First-principles data

Compound  Symmetry  Theory  Bulk modulus K [GPa]
Ga3Hf5  P63/mcm  DFT-r2SCAN  128